Calculated properties

We ran DD-PBE0 on HSE06 geometries on Zr-site Rh (Rh_Zr) in m-zirconium dioxide (charge -2, spin 1/2, about C1 symmetry, nucleus: Zr with 7 O at 1.98 to 2.27 Å, 3.26 Å from the atom with the most spin) (remark: hardly checked against measurements for such a metal; this charge is never the stable one; the isotropic part lacks core polarization) and found that its anisotropic component (A∥ − A_iso)/2 of the ⁹¹Zr hyperfine tensor is 0.33 MHz.
We ran DD-PBE0 on HSE06 geometries on the H-Ti pair (H_i–Ti_Hf) in HZO in Pc, No. 7 (polar orthorhombic phase, Hf and Zr in alternate (001) planes, charge -2, spin 1/2, about C1 symmetry, nucleus: Zr with 7 O at 2.05 to 2.25 Å, 3.42 Å from the atom with the most spin) (remark: hardly checked against measurements for such a metal; the isotropic part lacks core polarization) and found that its anisotropic component (A∥ − A_iso)/2 of the ⁹¹Zr hyperfine tensor is 0.19 MHz.